Computed values

When a Zn atom (neighbours O at 1.92, 1.96 and 1.99 Å; H at 1.61 Å; nearest metal Zn at 2.84 Å; 1.61 Å from the defect) at an O vacancy holding two H (charge 0; as two H on metals; the missing O was bonded to 4 Zn; nearest metals Zn at 1.6 Å, Zn at 2.1 Å, Zn at 2.1 Å, Zn at 2.7 Å and Zn at 3.5 Å) in amorphous Ga-Zn-O with Ga:Zn = 1:5 is calculated with r2SCAN meta-GGA (remark: such values missed their lab check; a learned potential made the glass; includes a lasting rearrangement of the glass), the QCC C_Q for Zn-67 is 14.5 MHz and the ηQ is 0.60.

We ran LAK on r2SCAN geometries on a Zn atom (bonded to 5 O; to 4 O without the defect; 3.81 Å from the defect) at an O vacancy holding one H (charge +1; as H on metal; the missing O was bonded to 1 In and 2 Zn; nearest metals Zn at 1.8 Å, In at 2.0 Å, Zn at 2.6 Å, Zn at 3.4 Å and Zn at 3.4 Å) in amorphous In-Ga-Zn oxide (In:Ga:Zn = 2:1:3) (remark: such values missed their lab check; a learned potential made the glass) and found that its QCC C_Q for Zn-67 is 21.8 MHz.

We ran LAK on r2SCAN geometries on a Zn atom (bonded to 5 O at 1.96 to 2.49 Å) in amorphous In-Zn-O with In:Zn = 1:2 (defect-free, quenched sample 3) (remark: such values missed their lab check; a learned potential made the glass) and found that its QCC C_Q for Zn-67 is -11.7 MHz.

When a Zn atom (bonded to 4 O at 1.94 to 2.02 Å) in amorphous In-Zn oxide (In:Zn = 1:3) (defect-free, quenched sample 6) is calculated with r2SCAN with semicore states (remark: such values missed their lab check; a learned potential made the glass), the QCC C_Q for Zn-67 is -14.1 MHz.

When a Zn atom (with a share of the trapped electrons; neighbours O at 2.00, 2.11 and 2.12 Å; nearest metal Zn at 2.53 Å; 1.54 Å from the defect) at an O vacancy with one H 3.5 Å away (charge -1; as H on metal; the missing O was bonded to 3 In and 1 Zn; the metals nearest to the vacant site are Zn at 1.5 Å, Zn at 1.7 Å, Zn at 1.8 Å, Zn at 2.4 Å and Zn at 3.2 Å) in amorphous InGaZnO4 (a-InGaZnO4) is calculated with HSE06 on r2SCAN geometries (remark: such values missed their lab check; a learned potential made the glass; metals trap two of the electrons, and in HSE06 such forms are almost never as stable as charge +1; includes a lasting rearrangement of the glass), the QCC C_Q for Zn-67 is -14.8 MHz and the ηQ is 0.51.

When a Zn atom (bonded to 4 O at 1.92 to 2.09 Å) in amorphous indium gallium zinc oxide with an atomic ratio of In:Ga:Zn = 5:1:6 (defect-free, quenched sample 7) is calculated with r2SCAN with semicore states (remark: such values missed their lab check; a learned potential made the glass; the sign means little, as η is near 1), the QCC C_Q for Zn-67 is -22.2 MHz.

When a Zn atom (bonded to 4 O; to 3 O without the defect; 3.71 Å from the defect) at an O vacancy (charge 0; the missing O was bonded to 2 Ga and 1 Zn; nearest metals Ga at 1.6 Å, Zn at 1.8 Å, Ga at 2.3 Å, Ga at 2.5 Å and Zn at 3.4 Å) in amorphous Ga-Zn-O with Ga:Zn = 2:1 is calculated with r2SCAN meta-GGA (remark: such values missed their lab check; a learned potential made the glass), the QCC C_Q for Zn-67 is 30.5 MHz and the ηQ is 0.66.

When a Zn atom (bonded to 4 O; 2.75 Å from the defect) at an O vacancy holding one H (charge +1; as H on metal; the missing O was bonded to 1 In and 2 Ga; nearest metals Ga at 1.8 Å, In at 2.3 Å, Zn at 2.8 Å, Zn at 2.8 Å and Zn at 3.1 Å) in amorphous indium gallium zinc oxide with an atomic ratio of In:Ga:Zn = 1:2:1 is calculated with LAK on r2SCAN geometries (remark: such values missed their lab check; a learned potential made the glass), the QCC C_Q for Zn-67 is 13.0 MHz.